formula  space group  case  theory  remark  result
Y(CN2)F  P2_1/m  substitutional silicon on the nitrogen site (SiN), 2e site (0.56, 0.25, 0.78)  r2SCAN with HSE06 band edges  further charges may be stable  unpaired electrons (charge +3) 0.00; unpaired electrons (charge +2) 1; unpaired electrons (charge 0) 1; unpaired electrons (charge -1) 0.00
MoS0.5Te1.5  P63/mmc  random alloy  HSE06  -  gaps to the conduction edge at other points (K) 1.55 eV
SrMg3SiN4  I4_1/a  strontium vacancy defect (VSr), in the growth regime where the defect forms most readily  r2SCAN with HSE06 band edges  further charges may be stable  formation energy with Fermi level at valence band top (charge +2) 4.86 eV; formation energy with Fermi level at valence band top (charge -1) 4.58 eV; formation energy with Fermi level at valence band top (charge -2) 5.54 eV
(1 1 0)-oriented AgHg2InS4 surface  I-42m  top layer Hg2S2, then AgInS2, from the bulk band edges  HSE06  -  ionization potential 6.34 eV
(11-20)-oriented SrTiSi3O9 surface  P-6c2  top layer O, then a half layer of Si2O6, Si and 2 O  r2SCAN  -  surface energy 1.48 J/m²
monoclinic HfO2  P2_1/c  vacancy–lithium complex (Vac_Hf–Li_i)  r2SCAN  the atom fills the vacancy; v_Hf(-4) may not be converged  binding energy (positive if they attract) (v_Hf(-4) + Li_i(+1) → v_Hf–Li_i(-3)) 3.89 eV
(1 1 0)-oriented Zr5Ge4 surface  P4_12_12  top layer a half layer of Zr, then 2 Ge  r2SCAN  -  surface energy 1.73 J/m²
Ba6RhIn  C2/m  -  r2SCAN+rVV10  -  exfoliation energy 35.2 meV/Å²; exfoliation energy 281 meV/atom; layer states at Fermi level 1.04 per eV per atom; layer work function 2.21 eV; layer thickness between outermost nuclei 4.18 Å
(0 1 0)-oriented Fe2Al3Si3 surface  P2_1/c  top layer Al, then Fe4Al4Si6  r2SCAN  -  surface energy 1.52 J/m²
(1 0 -2)-oriented LaSc3(BO3)4 surface  C2/c  top layer a half layer of B4O12, then LaSc3, from the bulk band edges  HSE06  -  ionization potential 8.46 eV
Ag2Al2SeS3  C2  substitutional strontium on the silver site (SrAg), in the growth regime where the defect forms most readily  r2SCAN with HSE06 band edges  -  formation energy with Fermi level at valence band top (charge +1) 0.02 eV; formation energy with Fermi level at valence band top (charge 0) 2.88 eV; formation energy with Fermi level at valence band top (charge -1) 6.18 eV
(0 0 1)-oriented ordered SrSn0.5Ge0.5 surface  P2_1/m  top layer Sr, then Sn  r2SCAN  -  work function 1.93 eV
ordered GaAs0.75P0.25  P-43m  substitutional oxygen on the phosphorus site (OP)  r2SCAN with HSE06 band edges  -  zero phonon line (electron capture at charge 0) 0.86 eV; relaxation energy (electron capture at charge 0) 0.62 eV; mean phonon energy (electron capture at charge 0) 7 meV; lower bound on the Huang Rhys factor (electron capture at charge 0) 88.9; classical barrier to nonradiative capture (electron capture at charge 0) 0.02 eV
(1 0 0)-oriented CuHg2InSe4 surface  Cm  top layer 2 Se, then Cu  r2SCAN+rVV10  -  work function 6.19 eV
scheelite-type BaWO4  -  oxygen vacancy defect (VO)  DD-RSH-CAM  further charges may be stable  transition level above valence band (+2/0) 4.67 eV; transition level below conduction band (+2/0) 3.59 eV
(1 0 0)-oriented B2 RuGa surface  Pm-3m  top layer a half layer of Ga, then Ru  r2SCAN  -  tensile surface stress averaged over directions 0.3 N/m
In2SBr  C2/m  -  r2SCAN+rVV10  -  exfoliation energy 22.8 meV/Å²; exfoliation energy 63 meV/atom; layer ionisation energy 5.65 eV; layer electron affinity 3.16 eV
(0 0 1)-oriented C9H10AgNO2 surface  P2_1  top layer H, then H (out of CH), C (out of CH), H, C, C and CH  r2SCAN+rVV10  -  surface energy 0.13 J/m²
CaGeSiO5  C2/c  Li on Ca's site  r2SCAN with HSE06 band edges  further charges may be stable  unpaired electrons (charge 0) 1; unpaired electrons (charge -1) 0.00
ordered Hf0.5Zr0.5O2  Pc  strontium–tungsten complex (SrHf–WHf), long-range-ordered alloy  HSE06  some electrons of Sr_Hf–W_Hf(-5) may be the host's own; Sr_Hf–W_Hf(-5) may not be converged  net spin moment (charge -5) 1 μB
BaNb0.25Sn0.75O3  Pm-3m  random-alloy phase  r2SCAN  -  mixing energy 11.0 meV/atom; interaction parameter 0.293 eV per shared site; net spin moment 0.04 μB/atom; density 6.97 g/cm³; volume above Vegard's law 1.1 %
(1 0 -1)-oriented FeRuO4 surface  P2_1/c  top layer 2 O, then FeRu  r2SCAN  -  surface energy 1.29 J/m²
BaHf2O5  C2/m  hafnium self-interstitial (Hf_i), in the growth regime where the defect forms most readily  r2SCAN with HSE06 band edges  further charges may be stable  formation energy with Fermi level in mid gap -3.54 eV
MgCN2  R-3m  substitutional lithium on the magnesium site (LiMg), in the growth regime where the defect forms most readily  r2SCAN with HSE06 band edges  further charges may be stable  formation energy with Fermi level in mid gap 0.89 eV
(1 1 0)-oriented cubic SrZrO3 surface  Pm-3m  top layer a half layer of O, then SrZrO, from the bulk band edges  HSE06  -  ionization potential 6.83 eV
(1 0 0)-oriented V9Te8 surface  P1  top layer 2 Te, then V, from the bulk band edges  r2SCAN  -  electron affinity 4.72 eV
1T-ZrSe2  P-3m1  substitutional arsenic on the selenium site (AsSe)  r2SCAN+rVV10 with HSE06 band edges  -  unpaired electrons (charge +3) 0.00; unpaired electrons (charge +2) 1; unpaired electrons (charge +1) 0.00; unpaired electrons (charge -1) 0.00
BaNb7O9  P4/mmm  isolated Ir impurity  r2SCAN  it replaces O  heat of solution at saturation 4.77 eV; change of volume 9.9 Å³ per solute atom
BaHI3O9  P2_1/c  hydrogen self-interstitial (H_i), in equilibrium with the competing phases the host would decompose into  r2SCAN with HSE06 band edges  -  formation energy with Fermi level at valence band top (charge +1) -1.35 eV; formation energy with Fermi level at valence band top (charge 0) 2.29 eV; formation energy with Fermi level at valence band top (charge -1) 4.49 eV
Ti2VO6  P4_2/mnm  -  r2SCAN+U  -  net moment 0.00 μB per atom
(1 0 1)-oriented LaNiPdSi2 surface  I-4m2  top layer a half layer of La, then Pd  r2SCAN  -  work function 2.61 eV
(1 0 3)-oriented Ruddlesden-Popper K3Cu2F7 surface  -  top layer F, then a half layer of K and CuF  r2SCAN  -  tensile surface stress averaged over directions 0.3 N/m